Computed values

crystal & symmetry & functional & remark & result \\
\hline
BaTm2Te4 & Pnma & r2SCAN+rVV10 & - & conduction-band effective mass along b 0.21 m_0; electron effective mass m_e* along the c direction 0.58 m_0; m_e* along a 0.99 m_0 \\
Sr2P3 & P21/c & r2SCAN+rVV10 & - & enthalpy of formation -1.07 eV/atom \\
Li2Mn2OF6 & P-1 & HSE06 & - & maximum magnitude of the atomic-sphere moment μ(Mn) 3.31 μB; maximum magnitude of the atomic-sphere moment μ(F) 0.10 μB \\
Ca2Pd5Zn2In & P4/mbm & r²SCAN & - & interband imaginary permittivity ε″ at 3 eV 7.7; interband imaginary permittivity ε″ at 5 eV 5.3 \\
Rb2KIrH6 & Fm-3m & r²SCAN & - & bulk modulus B 27 GPa \\
Ba8BiP4 & C2/m & r2SCAN+rVV10 & - & density of states at the Fermi level with spin-orbit coupling 0.18 per eV per atom \\
Sc6SnAs3P2 & C2/m & r²SCAN & - & DOS(E_F) 0.22 per eV per atom \\
ScTiRhPt & F-43m & r²SCAN & elastically unstable & calculated density 10 g/cm^3 \\
TaVCr4 & F-43m & r²SCAN & - & cell volume per atom 13.0 A^3/atom \\
Li6H5F & C2/m & r²SCAN & - & enthalpy of formation -0.91 eV/atom \\
BaLa2IrO6(O2) & P2/m & r²SCAN & - & elastic stiffness C11 186 GPa; elastic stiffness C12 80.1 GPa; elastic stiffness C13 84.4 GPa; elastic stiffness C22 254 GPa; elastic stiffness C23 72.7 GPa; elastic stiffness C33 180 GPa \\
CoInCr4Se8 & F-43m & r²SCAN & - & enthalpy of formation -0.74 eV/atom \\